DFT results

compound; space group; case; experiment; theory; remark; E_vac − E_VBM [eV]
monoclinic Sn3HfS5Se3; Pm; 2D sheet, 2 layers; -; r2SCAN+D3(BJ); doubtful; 6.31
Pb4CdTe5; C2/m; (100) surface, 3.9 Å film; -; HISS; -; 4.85
monoclinic NiWO4 (nickel tungstate); P21/c; (010) surface, 9.3 Å film; -; GGA-PBEsol; -; 6.61
trigonal Al2Ga3InN6(10-10) surface; P31m; 14.5 Å film; -; GGA-PBEsol; -; 6.00
Sr2PbSnO6; P21/c; (010) surface, 11.8 Å film; -; PBEsol+D3(BJ); -; 6.04
Mg2NiO3; P-3m1; (11-20) surface, 7.5 Å film; -; HISS; -; 5.51
rhombohedral ZnSe (zinc selenide); R3m; (11-20) surface, 6.0 Å film; ZnSe (F-43m): ionisation energy = 6.82 eV (vacuum-cleaved surface); optB88-vdW; -; 5.91
monoclinic In2Te5 (diindium pentatelluride); C2/m; 2D sheet, 2 layers; -; r2SCAN+D3(BJ)-ATM; -; 5.12
cubic ReTl2Cl6(111) surface; Fm-3m; 16.9 Å film; -; BLYP; not the ground state; 5.19
orthorhombic CrInS3; Cmc21; 2D sheet, 1 layer; -; r2SCAN+rVV10; -; 6.58
CsSnS3; P-1; (110) surface, 14.4 Å film; -; LDA; -; 5.36
cubic RuBa2LiO6(110) surface; Fm-3m; 11.3 Å film; -; HSE06; -; 6.09
BaTiSe3; P3m1; (11-20) surface, 4.5 Å film; -; GGA-PBEsol; -; 5.04
orthorhombic Ag2GeTe3(010) surface; Cmc21; 3.8 Å film; -; GGA-PBEsol; -; 5.00
cubic AlNaFr2Cl6(110) surface; Fm-3m; 7.3 Å film; -; HSE06; -; 7.41
orthorhombic UO3 (uranium(VI) oxide); P212121; (100) surface, 5.2 Å film; -; HSE06; -; 8.69
trigonal LaLi2NaP2(11-20) surface; P-3m1; 10.7 Å film; -; MS0; -; 3.91
Zr2TiGeO8; Imm2; (010) surface, 9.9 Å film; -; GGA-PBEsol; -; 7.17
orthorhombic Sc2Se3 (scandium(III) selenide); Fddd; (010) surface, 5.4 Å film; -; r²SCAN; -; 5.77
orthorhombic ZnO (zinc oxide); Pnma; (001) surface, 13.0 Å film; ZnO (P63mc): ionisation energy = 7.82 eV (photothreshold); HLE16; -; 6.59
MgTe; Pmmn; (010) surface, 21.0 Å film; -; SCAN+rVV10; -; 6.01
orthorhombic HgCuSI(010) surface; Pna21; 12.5 Å film; -; r²SCAN; -; 5.36
monoclinic AuLa2P2O(110) surface; C2/m; 11.9 Å film; -; r²SCAN; -; 2.91
tetragonal ordered Mg0.4Zn0.6Te(100) surface; I-4m2; 8.8 Å film; -; HSE06; -; 5.98
rhombohedral BiYO3(0001) surface; R-3; 4.9 Å film; -; GGA-PBEsol; -; 2.62
AlGeP; P3m1; (11-20) surface, 9.8 Å film; -; LDA; -; 5.14
tetragonal Al2SbBi(110) surface; I-42d; 13.3 Å film; -; TASK; -; 4.80
ZrS2Br2; -; Cl substituting for Br in a sheet, 6.25% Cl; -; r²SCAN; doubtful: the result may have an error that comes from the set-up or the analysis; 6.44
rhombohedral CrS2 (chromium disulfide); R3m; 2D sheet, 2 layers; -; r2SCAN+D3(BJ); -; 5.79
ordered InSe0.75S0.25; -; neutral Se monovacancy (site 3 of 6) in a sheet, 32-atom cell; -; GGA-PBEsol; doubtful; 5.57
orthorhombic TlPS3(110) surface; Immm; 20.5 Å film; -; r2SCAN+SOC; -; 5.92
tetragonal InAuTe2(001) surface; I-42m; 6.9 Å film; -; HSE06; -; 6.15